First-principles data

- CrAgSrTe3 (P21/m), (010) facet, film 8.4 angstroms in thickness: BEEF-vdW (remark: doubtful: it includes the strain energy of another functional's geometry) surface energy 0.48 J/m^2
- Y3Ag8 (C2/m), (001) surface, 10.9 Å film: hybrid DFT (HSE06) (remark: doubtful: it includes the strain energy of another functional's geometry) surface energy 1.14 J/m^2
- SnSrLi2Se4 (I-42m), (100) facet, film 3.5 angstroms in thickness: DFT (r2SCAN) surface energy 0.38 J/m^2
- TiCuAl (P-6m2), (11-20) surface, 8.4 Å film: PET-OMat-S (machine-learned potential) surface energy 1.73 J/m^2
- Tl5BiTe4 (C2/m), (010) surface, 9.0 Å film: hybrid DFT (HSE06) surface energy 0.19 J/m^2
- NiCo2 (I4/mmm), (110) facet, film 3.4 angstroms in thickness: DFT (r2SCAN) (remark: doubtful: it includes the strain energy of another functional's geometry) surface energy 2.41 J/m^2
- Cr3Ca2O8 (C2/m), (110) facet, film 10.2 angstroms in thickness: DFT (PBEsol) surface energy 0.80 J/m^2
- triiron aluminide (P63/mmc), (10-10) facet, film 8.8 angstroms in thickness: PET-OMat-S (machine-learned potential) surface energy 1.94 J/m^2
- RuSeTe (P21/c), (100) facet, film 12.3 angstroms in thickness: HISS+SOC (remark: doubtful: it includes the strain energy of another functional's geometry) surface energy 0.93 J/m^2
- Ni4Pt2Co (R3m), (11-20) facet, film 6.5 angstroms in thickness: DFT-LDA (remark: doubtful: it includes the strain energy of another functional's geometry) surface energy 2.90 J/m^2
- Cu3Ni7 (C2/m), (110) facet, film 10.1 angstroms in thickness: r2SCAN+rVV10 (remark: doubtful: it includes the strain energy of another functional's geometry) surface energy 2.72 J/m^2
- Pt2Nb (Immm), (110) facet, film 4.6 angstroms in thickness: MACE-MPA-0 (machine-learned potential) (remark: doubtful) surface energy 1.67 J/m^2
- Sn4Ni2Pd (C2/m), (110) facet, film 7.8 angstroms in thickness: BEEF-vdW (remark: doubtful: it includes the strain energy of another functional's geometry) surface energy 0.91 J/m^2
- InAgIrMg (F-43m), (110) facet, film 6.8 angstroms in thickness: PET-OMAD-S (machine-learned potential) surface energy 1.08 J/m^2
- Sn2CuBa (Cmcm), (001) facet, film 9.2 angstroms in thickness: DFT (PBEsol) surface energy 0.75 J/m^2
- MnCs2Cl6 (Fm-3m), (110) facet, film 3.6 angstroms in thickness: DFT (PBEsol) surface energy 0.13 J/m^2